First-principles data

Compound  Symmetry  System  Method  Result  lab value
MnCoAs  P-62m  -  DFT (r2SCAN)  maximum magnetic moment on an individual atom 3.67 μB; magnetisation μ_0M 1.27 T; magnitude of the spin polarization at the Fermi level 5 %; lowest energy among non-FM spin configurations, referenced to FM 9 meV per magnetic atom  -
Zr8CoPd6Au2Pb8  P-42m  (101) facet  DFT (PBEsol)  E_surf 1.41 J/m2  -
Fe13V8O32  C2/m  (110) facet  DFT (r2SCAN)  E_surf 0.96 J/m2  -
Mn2Fe2Tc2O9  P-3c1  -  DFT (r2SCAN)  mass per unit volume 5.84 g/cm^3; formation energy ΔE_cp relative to the most competing phases 30 meV/atom; E_coh per atom 5.33 eV per atom  -
Cs3(CN)2Cl  P-3m1  -  DFT (r2SCAN)  ΔE_f -0.84 eV per atom  -
GeO2  P21/c  -  a learned potential, Reuss's bound at 300 K, on a structure that the potential relaxed and DFT didn't  MLFF Reuss bound on the bulk modulus at T = 300 K 261.5 GPa  GeO2 (rutile, P42/mnm): bulk modulus 258 GPa (K' assumed 7)
Ir2O3  Pm  -  DFT (r2SCAN)  ΔE_f -0.78 eV per atom  -
B2O3  P32  -  r2SCANh  ΔE_f -2.52 eV per atom  B2O3 (amorphous): formation enthalpy -1254.5 kJ/mol (298 K)
Ta2CoZn  P4/nmm  no spin  DFT (r2SCAN)  ΔE_f -0.02 eV per atom  -
Bi2CuO4  P4/ncc  -  r2SCAN+U  spin-spiral stabilization energy relative to the most stable collinear configuration 0.0 meV per magnetic atom; angle away from parallel or antiparallel alignment for the spiral's nearest rotating spins 0.00 °; spin-spiral rotation angle per unit length 0 ° per nm  -
chromium diboride  R-3m  -  DFT (r2SCAN)  mass per unit volume 5.23 g/cm^3; formation energy ΔE_cp relative to the most competing phases 16 meV/atom; E_coh per atom 5.62 eV per atom; total density of states (TDOS) at E_F 0.35 per eV per atom  CrB2 (P6/mmm): density 5.22 g/cm³ (pycnometry)
As4Se3S3  P31m  (10-10) surface  r2SCAN+rVV10  E_vac − E_VBM 5.53 eV  -